a freestanding Hf0.5Zr0.5O2 membrane with (101) faces and 5 cation layers, derived from the tetragonal P42/nmc polymorph (indexed on a 3.6 × 3.6 × 5.2 Å cell, Hf and Zr in alternate planes, with 4 × (O replaced by NH) on each face per 45 Å² cell) was studied in one-shot HSE06 on r²SCAN+rVV10 orbitals and geometries (remark: not checked against measurements; sensitive to the arrangement of H; the k-mesh can miss a band edge), where its EA (bulk band edge, higher-vacuum-level surface) equals 0.61 eV.
The reaction Ga-O + CH3OH → Ga-OCH3 + H-O of one molecule with one Ga-O bond in amorphous phase of InGaZnO4 (at one 1.84 Å bond picked for a low transition state, with the attacked Ga bonded to 4 O, and the leaving O to 3 Ga at angles of 114° and 152° to the bond) was studied in transition-state theory on r²SCAN+rVV10 (remark: not checked against measurements; a learned potential made the glass; other bonds change too; the search is unsure in glasses with a metal; the attacked bond doesn't fully break; a higher saddle may lie on the way; no tunnelling or back reaction), where its reaction rate per bond at 400 °C in equilibrium with a gas reservoir at 1 bar (log10 of the value in s⁻¹) equals -3.5 and its reaction rate per bond at 900 °C in equilibrium with a gas reservoir at 1 bar (log10 of the value in s⁻¹) equals -0.7.
Within r²SCAN molecular dynamics, the recoil ejection of Si from the surface of bare CoSi2(111), ending in a Si-Co-Si trilayer (kick along the outward normal to the Si atom, which has 3 Si-Si and 3 Si-Co bonds to the surface and is outermost, 1.10 nm² cell at 0 K) (remark: not checked against measurements) is found to have an estimated outward kinetic energy of the ejected Si atom after a recoil of 6.962 eV of 0.16 eV and an estimated outward kinetic energy of the ejected Si atom after a recoil of 8.96 eV of 2.40 eV.
Ni on Si's site in zinc-blende SiGe [F-43m] (an ordered alloy, charge -1, spin 1/2, about Cs symmetry, nucleus: Ge with 1 Ni at 2.29 Å and 3 Si at 2.35 to 2.43 Å, 2.29 Å from the atom with the most spin) was studied in PBEsol on HSE06 geometries (remark: not the lowest state that a search found; not HSE06's ground state; the isotropic part lacks core polarization), where its a_iso(⁷³Ge) equals 3.97 MHz and its anisotropic ⁷³Ge hyperfine coupling constant b (A∥ = a + 2b) equals 0.51 MHz.
Within r²SCAN, a two-Si-coordinated N dangling bond with extra F near the interface of Si3N4 and the polar faces of Al0.25Ga0.75N (1.8 Å into the amorphous Si3N4 from interface 2, the N face, (000-1), of Al0.25Ga0.75N against Si3N4) (remark: one site in one model; shallow levels aren't counted; a lower structure may be missing; the passivant doesn't stay bonded at the defect; the defect moves or rebonds away from this site; a nearby site is lower; a lower state of another sort isn't counted; the carrier is trapped on other atoms nearby) is found to have a lowest-energy charge state with the Fermi level at the Al0.25Ga0.75N valence band edge of 1 e and a stable defect charge state at E_F = E_C of Al0.25Ga0.75N of -2 e.
Within HSE, interstitial H near the interface of SiO2 on Si(001) (model 2) (7.0 Å into the Si from interface 2, bonded to 2 Si at charge +1, bonded to 1 Si at charge -1) (remark: one site in one model) is found to have a spin-only total magnetic moment of the supercell, charge state 0 of 1 μ_B, a minimum bond length at the H atom (H–Si bond), charge state 0 of 1.616 Å, an IAO partial charge on H (charge state 0) of -0.10 e and a largest Hirshfeld atomic magnetic moment, on Si, in charge state 0 of 0.23 μ_B.
A surface Al atom (bonded to 5 O, and to N of the adsorbate; 0.2 Å below the adsorbate-free surface's top heavy atom) beside intact adsorbed pyridine on clean α-Al2O3(1-102) (coverage 0.82 per nm²) was studied in r²SCAN+rVV10, where its minimum bond distance r_min(Al–O) equals 1.79 Å, its largest bonded Al–O distance equals 2.05 Å and its Al–N bond length to the adsorbate equals 2.00 Å.
Within DD-PBE0 on HSE06 geometries, a pair made of an Al dopant on a Zr site and a La dopant on a Zr site in m-ZrO2 (charge -1, spin 1/2, about C1 symmetry, nucleus: Al with 6 O at 1.86 to 2.16 Å, part of the defect, 1.88 Å from the atom with the most spin) (remark: this charge is never the stable one) is found to have a quadrupole coupling constant C_Q(²⁷Al) of -3.85 MHz and a N↑ − N↓ in the atom's Voronoi cell of -0.004 electrons.
Within PBEsol on HSE06 geometries, interstitial N in bixbyite In2O3 [Ia-3] (charge +2, spin 1/2, about C1 symmetry, nucleus: In with 5 O at 2.09 to 2.23 Å and 1 N at 2.29 Å, 2.29 Å from the atom with the most spin) (remark: the isotropic part lacks core polarization) is found to have an indium-115 isotropic HFC constant of 68.5 MHz and an anisotropic ¹¹⁵In hyperfine interaction constant b (A∥ = a + 2b) of 3.50 MHz.
Within LAK on r²SCAN geometries, CdS:In (wurtzite, P6₃mc) with In replacing 1.39% of the Cd atoms (2.8×10²⁰ cm⁻³) (periodic array of neutral dopants, at the undoped r2SCAN+rVV10 lattice, no spin-orbit coupling) (remark: not checked against measurements) is found to have a rigid-band E_F − E_CBM of the pure host at equal electron concentration of 0.625 eV and a N(E_F) of the undoped host with rigid bands filled to the same electron concentration of 8.5e+20 per eV per cm³.
Within r²SCAN, BP (F-43m) with Si on 6.25% of the P sites (2.7×10²¹ cm⁻³) (periodic array of neutral dopants, at the undoped r2SCAN lattice, no spin-orbit coupling) (remark: not checked against measurements) is found to have an rms hole–impurity matrix element times supercell volume at momentum transfer 0.98 Å⁻¹, 0.48 eV from the band edge of 78 eV Å³.
A pair made of a Ti dopant on a Hf site and an O vacancy in ferroelectric orthorhombic HfO2 (charge -2, spin 1, on the O site with 4 Hf at a mean 2.18 Å, about C1 symmetry, nucleus: O with 3 Hf at 2.03 to 2.13 Å, 3.18 Å from the atom with the most spin) was studied in r²SCAN on HSE06 geometries (remark: the electron may be partly the host's own), where its ¹⁷O NQCC equals 1.45 MHz and its N↑ − N↓ in the atom's Voronoi cell equals 0.024 electrons.
A C atom (in C4H12NSi; bonded to 2 H, N and C; one of 2 alike) of the adsorbed product of the step SiH2(NEt2)2 → SiH2(NEt2)* + NEt2* on clean wz-ZnO(10-10) surface (coverage 0.75 per nm²) was studied in HSE06 ΔSCF on r²SCAN+rVV10 geometries (remark: its lab check passed, but had no case like this; the product may have lower forms), where its C 1s binding energy (referenced to the vacuum level of the adsorbate-free surface, calibrated to one measured line) equals 291.46 eV.
The etch step (*N)2(*NH)Si(CH3) + HCl(g) → (*N)2(*NH)SiCl + CH4(g) (HCl replacing CH3) on NH2/NH-terminated β-Si3N4(0001) (6.0 NH2/nm², 6.0 NH/nm²) (1.50 nm² cell) was studied in r²SCAN+rVV10 (remark: this method missed its lab check on barriers; a higher saddle may lie on the way; a proton is already shared or passed in the adsorbed state; the saddle may be that of another motion), where its energy barrier from the adsorbed reactants to the transition state equals 1.99 eV and its maximum energy increase from any state to any later state along the reaction path, counting desorption equals 1.99 eV.
Within B3LYP-D4/C-PCM, the intermediate in the aqueous oxidation of the Si-Si bond of Si(OH)3-SiH(SiH3)2 (a cluster model of silicon) by HO2⁻ (3 further explicit waters, etchant at 1 mol/L, multistep oxidation; at this point: adduct) is found to have an interatomic distance r(Si-Si) for the bond to the departing group of 2.381 Å.
CoCp(CO)2 adsorbed on bare TiN(100) (coverage 0.86 per nm², intact) was studied in rev-vdW-DF2 (remark: the same calculation in r2SCAN+rVV10 missed its lab check; partly dissociated, with a bond stretched by over 18%), where its E_ad (negative values indicate attraction to the surface) equals -1.88 eV.
Within rev-vdW-DF2, the band of the antisymmetric W-F stretch of F bonded to Mo and W (2 modes per cell) at the reacting site after the step WF6 → WF5* + F* on clean Mo(110) surface (1.1 nm² cell) (remark: such values missed their lab check in r2SCAN+rVV10; the product may have lower forms) is found to have an intensity-weighted harmonic frequency ΣI_iω_i/ΣI_i of 488 1/cm.
SiHCl3 on Co/Si-terminated CoSi(100) with preadsorbed Cp (1.9 nm⁻²) (1.56 nm² cell) was studied in rev-vdW-DF2 (remark: this method missed its lab check on clean surfaces; a pose with a barely broken bond is lower; an adsorbed state may be short-lived; it may split as it lands; the clean surface's cell may differ in width; it binds differently on the clean surface), where its ΔΔE_ads vs. clean surface (positive = weaker binding) equals 0.50 eV.
H2O2* → OOH* + H* on Rh(111) precovered with 11.9 O/nm² (1.01 nm² cell) was studied in optB88-vdW//rev-vdW-DF2 (remark: the same calculation in rev-vdW-DF2 missed its lab check on clean surfaces' barriers), where its barrier height from the adsorbed reactant to the transition state equals 1.19 eV and its apparent activation energy relative to the gas-phase reactant equals 0.45 eV.
Within r²SCAN+rVV10//rev-vdW-DF2, atomic Cl adsorbed on Ni/Si-terminated NiSi(111) precovered with 1.7 CH2CHCH2 per nm² (1.16 nm² cell) (remark: the same calculation in rev-vdW-DF2 missed its lab check on clean surfaces) is found to have an adsorption energy, with more negative values meaning stronger binding of -4.05 eV and a ΔΔE_ads vs. clean surface (positive = weaker binding) of -0.07 eV.
Within r²SCAN+rVV10//rev-vdW-DF2, the reaction CH3CH2OH* → CH3CHOH* + H* on Ru(0001) precovered with 1.9 (MeCp) per nm² (1.59 nm² cell) (remark: not checked against measurements) is found to have a ΔE_rxn (species adsorbed separately) of -0.29 eV.
an additional F atom in a-W2C (in one cell, at the highest saddle of the easiest endless path, with nearby atoms W 2.05, W 2.05, W 2.06 Å away, without zero-point energy) was studied in PBEsol on rescaled r²SCAN geometries (remark: not checked against measurements; a most stable site has a host atom moved to another place, and a lower one may have been missed; an unconverged hop may be higher; for H in metallic glasses such barriers are mostly above the measured ones; a learned potential made the glass), where its energy barrier to diffusion E_diff equals 2.83 eV.
Within LAK on r²SCAN geometries, an In atom (bonded to 5 O at 2.08 to 2.24 Å) in amorphous In-Zn oxide (In:Zn = 1:5) (defect-free, quenched sample 5) (remark: such values missed their lab check, which had only other elements; a learned potential made the glass) is found to have a nuclear quadrupole interaction constant C_Q(¹¹⁵In) of -177 MHz.
a zero-bias junction of FE Hf0.5Zr0.5O2(001) (Pca2_1) with N-terminated TiN(111) on both sides (8 cation planes thick, ordered alloy, rock-salt TiN strained to fit the film, abrupt single-domain model, polarization counted from cubic fluorite, with 1 O added for each outermost cation at its top interface, polarized toward the top interface) was studied in PBEsol on r²SCAN+rVV10 geometries (remark: not checked against measurements; an electrode reconstructed), where its electric field in the film perpendicular to the interfaces (positive in the polarisation direction) equals 0.9 MV/cm.
Within r²SCAN, a-In-Sn-O (In:Sn = 9:1) containing an H_i defect (charge +1, as a hydroxyl whose O is bonded to In at 2.19 Å, In at 2.29 Å, In at 2.30 Å, with the next O 2.15 Å from H) (remark: a learned potential made the glass; this method's wavenumbers just missed their lab check) is found to have an O-H stretching frequency in the harmonic approximation of 3588 1/cm, an O-H bond length of 0.973 Å and a net atomic charge of H from Bader analysis of 0.56 e.
c-C(CHO)CHCHCHCH/Ir(100) was studied in rev-vdW-DF2, where its smallest bond length between O of the adsorbate and Ir of the surface equals 2.09 Å, its smallest bond length between C of the adsorbate and Ir of the surface equals 2.12 Å, its O–C bond length in the adsorbate equals 1.34 Å and its length of the longest C-C bond within the adsorbed species equals 1.50 Å.
Within PBEsol on HSE06 geometries, a pair made of an Al dopant on a Si site and a B dopant on a C site in 4H-SiC [P6_3mc, #186] (4H polytype, charge +1, spin 1/2, on the hexagonal site of Si and the quasi-cubic site of C, about Cs symmetry, nucleus: Si with 3 C at 1.86 to 1.90 Å and 1 B at 1.96 Å, 1.96 Å from the atom with the most spin, mean of 2 alike) (remark: this charge is never the stable one; probably depends on the cell's size) is found to have a N↑ − N↓ in the atom's Voronoi cell of 0.025 electrons.
perovskite BaTiO3 with 1 Zn for Ba in 8 formula units (stress-free, space group P4mm, pseudocubic axes a ≤ b ≤ c) was studied in PBEsol on r²SCAN+rVV10 geometries (remark: not checked against measurements), where its mean Born effective charge Z*_aa of Ti equals 6.61 e, its mean Born effective charge Z*_bb of Ti equals 6.61 e, its Born effective charge along c averaged over all Ti ions equals 5.08 e, its mean Born effective charge Z*_aa of O equals -3.11 e, its mean Born effective charge Z*_bb of O equals -3.11 e and its Born effective charge along c averaged over all O ions equals -2.61 e.
gaseous AsMe2(NHtBu) (name: (tert-butylamino)dimethylarsine) was studied in binary-encounter-Bethe (BEB) theory on G0W0 levels//ωB97X-D3(BJ) (remark: not checked against measurements), where its incident electron energy at maximum ionization cross section equals 70 eV.
Within DD-RSH-CAM, a Nb dopant on an Al site in cubic GaAl3P4 [P-43m, #215] (an ordered alloy) is found to have a maximum stable charge state of 2 e and a minimum stable charge q_min of 0.00 e.
Within r²SCAN on HSE06 geometries, a pair made of a B dopant on a Si site and Li at an interstitial site in α-quartz SiO2 (charge +1, spin 1/2, about C1 symmetry, nucleus: B with 3 O at 1.35 to 1.41 Å, part of the defect, 2.49 Å from the atom with the most spin) is found to have a ¹¹B quadrupolar coupling constant C_Q of 3.53 MHz and a N↑ − N↓ in the atom's Voronoi cell of -0.002 electrons.
AB-type thermal ALD of RuAl (A = Ru(acac)3, B = AlH(CH3)2) on mixed Al/Ru-terminated RuAl(110) (doses: 10 Pa for 2 s then 100 Pa for 10 s, with 5 s purges, acac: acetylacetonate) was studied in a mean-field microkinetic model on r²SCAN+rVV10//rev-vdW-DF2 (worse than guessing on published processes) (remark: this model missed its lab check; the precursor already loosens a ligand as it lands; the model has no sink for the precursor's carbon, so any that stays limits growth; the slab's lower magnetic state isn't used; the cycles deposit an excess of the co-reactant's metal, with solid C favoured; the co-reactant alone keeps depositing its own metal), where its net Al GPC at 200 °C equals 1.4 atoms/nm², its net Ru GPC at 200 °C equals 0.00 atoms/nm², its net Al GPC at 400 °C equals 33 atoms/nm² and its net Ru GPC at 400 °C equals 0.00 atoms/nm².